First-principles data

Within DFT-HSE06, an ultrathin sheet of HfSnPt2S8 (remark: doubtful: it includes the strain energy of another functional's geometry) is found to have an energy of mixing from HfPtS4 and SnPtS4 as such sheets of 16.78 meV/atom.